compound; space group; theory; mass density [g/cm3]; E_hull (compound itself excluded from the hull) [meV per atom]; cohesive energy [eV/atom]; Fermi-level density of states [per eV per atom]
monoclinic Zr₅N₂; C2/m; DFT (r2SCAN); 6.63; 31; 6.58; 0.75